a free-standing (112) film of 8 cation layers cut from tetragonal (P42/nmc) ZrO2, indexed on a 3.6 × 3.6 × 5.2 Å cell, with 1 × (O replaced by NH) on each face per 37 Å² cell by HSE06 on r²SCAN+rVV10 geometries (remark: not checked against measurements; the bare film is only metastable) => energy change from the bare film (per O replaced by NH, taking up NH3 and giving off H2O, negative if favorable) 0.872 eV
free-standing (101) slab of polar orthorhombic (Pca21) HfO₂ with 8 cation layers, 1 O²⁻ relocated to the positive face from the negative face for every 73 Å², 1 by 2 surface cell, polar direction parallel to c by r²SCAN+rVV10 (remark: not checked against measurements; the bare film is only metastable) => energy change from the bare film (per pair of charges put on the faces, negative if favorable) -1.831 eV, change in ionisation energy from the bare film (from the bulk band edge, mean of both faces) 0.09 eV
free-standing (101) slab of tetragonal (P42/nmc) Hf₀.₅Zr₀.₅O₂ with 5 cation layers, 3.6 x 3.6 x 5.2 Å reference cell for hkl, interleaved Hf and Zr planes, top and bottom surfaces each with 1 NH₃ adsorbed per 45 Å² cell by r²SCAN on r²SCAN+rVV10 geometries (remark: not checked against measurements; the bare film is only metastable; it may have no barrier to the lower form; only metastable) => energy change from the bare film (per NH3 taken up, negative if favorable) -1.260 eV
(0001)-cut slab of B4 (wurtzite, P63mc) ZnO with 6 cationic layers and vacuum on both sides, 1 H⁺ on the negative surface balanced by as many OH⁻ on the positive surface, adsorbed in a 36 Å² (2×2) cell by PBEsol on r²SCAN+rVV10 geometries (remark: not checked against measurements; unsure, as the film's gap is nearly or fully closed in r2SCAN+rVV10; includes the effect of the field from its faces' net charge; the bare film is only metastable) => energy change from the bare film (per pair of charges put on the faces, taking up H2O, negative if favorable) -3.230 eV